BaK2MgO8P2 (No. 164)
functional: DFT-PBEsol
lowest optical phonon frequency at Γ (imaginary shown as negative): 53.58 cm-1
mean electronic dielectric constant ε∞: 2.928
polarization-averaged long-wavelength refractive index: 1.711
birefringence (ne − no): -0.001

Ta2CrN3 (tantalum chromium nitride) (No. 187), at a pressure of 4 GPa
functional: BLYP
remark: doubtful
cell volume per atom: 10.4 Å³ per atom